Relaxed structures from a DFT study of Si3Ge (P-4m2) with C on 1.56% of the Ge sites (1.9×10²⁰ cm⁻³); ordered alloy, periodic array of neutral dopants, at the undoped r2SCAN lattice

They can include metastable forms, forms that only their symmetry keeps from distorting, and reference structures, such as a clean host or a free molecule. Many lattices were held, and may come from another functional.

A doped cell (1 C, 63 Ge and 192 Si atoms), relaxed in r2SCAN on the undoped crystal's lattice:
256
Lattice="0 15.5421 10.9852 15.5421 0 -10.9852 0 15.5421 -10.9852" pbc="T T T"
Si 13.594 15.542 -17.891
Ge 11.682 11.681 -16.514
Ge 11.655 15.542 -16.482
Si 11.67 9.73 -15.097
Si 7.759 13.602 -15.069
Si 11.655 13.602 -15.079
Si 7.759 17.482 -15.069
Si 11.655 17.483 -15.079
Si 11.67 21.354 -15.097
Si 13.601 5.829 -13.732
Si 9.723 9.722 -13.744
Si 13.602 9.717 -13.737
Si 5.812 13.603 -13.723
Si 9.708 13.6 -13.733
Si 13.599 13.601 -13.734
Si 9.708 17.484 -13.733
Si 13.599 17.484 -13.734
Si 13.602 21.367 -13.737
Si 13.6 7.77 -12.39
Si 9.713 11.657 -12.389
Si 13.6 11.657 -12.389
Si 5.754 15.542 -12.381
Si 9.685 15.542 -12.387
Si 13.592 15.542 -12.388
Si 9.713 19.427 -12.389
Si 13.6 19.428 -12.389
Si 13.6 23.314 -12.39
Ge 11.664 3.878 -10.985
Ge 7.771 7.771 -10.985
Ge 11.656 7.77 -10.986
Ge 3.878 11.664 -10.985
Ge 7.77 11.656 -10.984
Ge 11.657 11.657 -10.985
Ge 3.775 15.542 -10.981
Ge 7.725 15.542 -10.985
Ge 11.64 15.542 -10.987
Ge 7.77 19.428 -10.984
Ge 11.657 19.427 -10.985
Ge 11.656 23.314 -10.986
Si 0 13.906 -9.805
Si 0 17.178 -9.805
Si 11.658 1.934 -9.581
Si 7.767 5.826 -9.577
Si 11.657 5.823 -9.586
Si 3.886 9.719 -9.586
Si 7.776 9.717 -9.577
Si 11.657 9.713 -9.582
Si 3.884 13.608 -9.581
Si 7.77 13.6 -9.58
Si 11.657 13.6 -9.581
Si 3.884 17.476 -9.581
Si 7.77 17.484 -9.58
Si 11.657 17.484 -9.581
Si 3.886 21.365 -9.586
Si 7.776 21.368 -9.577
Si 11.657 21.371 -9.582
Si 7.767 25.259 -9.577
Si 11.657 25.261 -9.586
Si 11.658 29.15 -9.581
Si 13.648 1.878 -8.323
Si 1.894 13.664 -8.323
Si 1.894 17.42 -8.323
Si 13.648 29.206 -8.323
Si 9.713 1.941 -8.239
Si 5.82 5.819 -8.227
Si 9.714 5.827 -8.239
Si 13.603 5.812 -8.248
Si 1.939 9.73 -8.248
Si 5.828 9.715 -8.239
Si 9.722 9.723 -8.227
Si 13.6 9.708 -8.238
Si 5.829 13.601 -8.239
Si 9.717 13.602 -8.234
Si 13.601 13.599 -8.237
Si 5.829 17.483 -8.239
Si 9.717 17.482 -8.234
Si 13.601 17.485 -8.237
Si 5.828 21.369 -8.239
Si 9.722 21.361 -8.227
Si 13.6 21.376 -8.238
Si 9.714 25.257 -8.239
Si 13.603 25.273 -8.248
Si 13.635 3.84 -6.952
Si 1.907 11.702 -6.952
Si 1.907 19.382 -6.952
Si 13.635 27.244 -6.952
Si 9.714 3.882 -6.897
Si 5.827 7.771 -6.895
Si 9.715 7.771 -6.895
Si 13.602 7.759 -6.901
Si 5.829 11.66 -6.897
Si 9.73 11.67 -6.873
Si 13.602 11.655 -6.891
Si 1.948 15.542 -6.905
Si 5.834 15.542 -6.893
Si 9.722 15.542 -6.886
Si 13.605 15.542 -6.89
Si 5.829 19.424 -6.897
Si 9.73 19.414 -6.873
Si 13.602 19.429 -6.891
Si 5.827 23.313 -6.895
Si 9.715 23.313 -6.895
Si 13.602 23.325 -6.901
Si 9.714 27.202 -6.897
Ge 7.766 0 -5.489
Ge 3.861 3.861 -5.456
Ge 7.769 3.881 -5.489
Ge 11.682 3.861 -5.529
Ge 0 7.776 -5.496
Ge 3.881 7.773 -5.496
Ge 7.771 7.771 -5.493
Ge 11.661 7.769 -5.496
Ge 0 11.667 -5.506
Ge 3.861 11.681 -5.529
Ge 7.773 11.661 -5.489
Ge 11.681 11.682 -5.456
Ge 0 15.542 -5.506
Ge 3.888 15.542 -5.496
Ge 7.776 15.542 -5.489
Ge 11.667 15.542 -5.48
Ge 0 19.417 -5.506
Ge 3.861 19.403 -5.529
Ge 7.773 19.423 -5.489
Ge 11.681 19.403 -5.456
Ge 3.881 23.311 -5.496
Ge 7.771 23.313 -5.493
Ge 11.661 23.315 -5.496
Ge 7.769 27.203 -5.489
Si 0 5.834 -4.092
Si 3.882 5.829 -4.089
Si 7.771 5.827 -4.091
Si 0 9.722 -4.1
Si 3.872 9.73 -4.112
Si 7.771 9.715 -4.091
Si 11.66 9.714 -4.089
Si 0 13.605 -4.095
Si 3.887 13.602 -4.094
Si 7.783 13.602 -4.084
Si 0 17.479 -4.095
Si 3.887 17.483 -4.094
Si 7.783 17.482 -4.084
Si 0 21.363 -4.1
Si 3.872 21.354 -4.112
Si 7.771 21.369 -4.091
Si 11.66 21.371 -4.089
Si 0 25.251 -4.092
Si 3.882 25.256 -4.089
Si 7.771 25.257 -4.091
Si 3.84 1.907 -4.033
Si 11.702 13.635 -4.033
Si 11.702 17.449 -4.033
Si 3.84 29.177 -4.033
Si 9.723 5.82 -2.759
Si 1.94 9.717 -2.752
Si 5.819 9.722 -2.759
Si 1.94 21.367 -2.752
Si 5.819 21.362 -2.759
Si 1.878 1.894 -2.662
Si 5.812 1.939 -2.738
Si 1.941 5.829 -2.746
Si 5.827 5.828 -2.746
Si 9.715 9.714 -2.746
Si 13.601 9.713 -2.746
Si 1.943 13.601 -2.748
Si 5.834 13.6 -2.747
Si 9.73 13.603 -2.738
Si 13.664 13.648 -2.662
Si 13.664 17.436 -2.662
Si 1.943 17.484 -2.748
Si 5.834 17.484 -2.747
Si 9.73 17.481 -2.738
Si 9.715 21.37 -2.746
Si 1.941 25.255 -2.746
Si 5.827 25.256 -2.746
Si 1.878 29.191 -2.662
Si 1.934 3.884 -1.404
Si 5.823 3.886 -1.399
Si 1.942 7.77 -1.405
Si 5.826 7.776 -1.408
Si 9.717 7.767 -1.408
Si 1.942 11.657 -1.404
Si 5.829 11.657 -1.403
Si 9.719 11.657 -1.399
Si 13.608 11.658 -1.404
Si 1.95 15.542 -1.402
Si 5.857 15.542 -1.402
Si 9.788 15.542 -1.396
Si 1.942 19.428 -1.404
Si 5.829 19.427 -1.403
Si 9.719 19.428 -1.399
Si 13.608 19.426 -1.404
Si 1.942 23.314 -1.405
Si 5.826 23.309 -1.408
Si 9.717 23.318 -1.408
Si 1.934 27.2 -1.404
Si 5.823 27.199 -1.399
Si 13.906 15.542 -1.18
C 0 0 0
Ge 0 3.775 -0.004
Ge 3.878 3.878 0
Ge 0 7.725 0
Ge 3.886 7.77 -0.001
Ge 7.771 7.771 0
Ge 0 11.64 0.001
Ge 3.885 11.657 0
Ge 7.772 11.656 0.001
Ge 11.664 11.664 0
Ge 0 15.542 0
Ge 3.902 15.542 -0.001
Ge 7.818 15.542 0
Ge 11.767 15.542 0.004
Ge 0 19.444 0.001
Ge 3.885 19.427 0
Ge 7.772 19.428 0.001
Ge 3.886 23.314 -0.001
Ge 0 23.36 0
Ge 0 27.31 -0.004
Si 0 5.754 1.396
Si 0 9.685 1.402
Si 3.885 9.713 1.403
Si 0 13.592 1.402
Si 3.886 13.6 1.404
Si 7.772 13.6 1.405
Si 0 17.492 1.402
Si 3.886 17.484 1.404
Si 7.772 17.484 1.405
Si 0 21.399 1.402
Si 3.885 21.371 1.403
Si 0 25.33 1.396
Si 1.939 5.812 2.738
Si 1.942 9.708 2.747
Si 1.942 13.599 2.748
Si 9.713 13.601 2.746
Si 1.942 17.485 2.748
Si 1.942 21.376 2.747
Si 5.82 9.723 2.759
Si 5.825 13.602 2.752
Si 5.825 17.482 2.752
Si 1.94 7.759 4.084
Si 1.941 11.655 4.094
Si 5.812 11.67 4.112
Si 1.937 15.542 4.095
Si 5.82 15.542 4.1
Si 9.708 15.542 4.092
Si 1.941 19.429 4.094
Si 5.812 19.414 4.112
Si 1.94 23.325 4.084
Ge 0 7.766 5.489
Ge 0 11.655 5.496
Ge 3.861 11.682 5.529
Ge 0 15.542 5.506
Ge 3.875 15.542 5.506
Ge 0 19.43 5.496
Si 0 13.594 6.905
Si 0 17.49 6.905
Si 1.636 15.542 9.805
